DFT results

crystal	symmetry	method	result
V2InC	P63/mmc	r²SCAN	shear modulus 112 GPa; Young's modulus 274 GPa
LiBa3Cu2P3	#189	r²SCAN+rVV10	volume 23.6 Å³/atom
K2TeO3 (potassium tellurate(IV))	#147	r²SCAN+rVV10	calculated band gap 3.85 eV
CuNiGa4S8	#81	r²SCAN	formation energy -0.65 eV/atom
La3Pd2Sn3	Cmcm	r²SCAN	volume 26.6 Å³/atom
Ta3Mn3BeSi2	#189	a learned potential, on a structure that the potential relaxed and DFT didn't	volume by a learned potential, on a structure that it relaxed and DFT didn't 13.06 Å³ per atom; formation energy by a learned potential, on a structure that it relaxed and DFT didn't -0.421 eV per atom; energy above rivals by a learned potential, on a structure that it relaxed and DFT didn't 42 meV per atom
RbHg2	#141	r²SCAN	volume 37.3 Å³/atom
KAlMo2O8 (potassium aluminium molybdate)	#164	HSE06	formation energy -2.28 eV/atom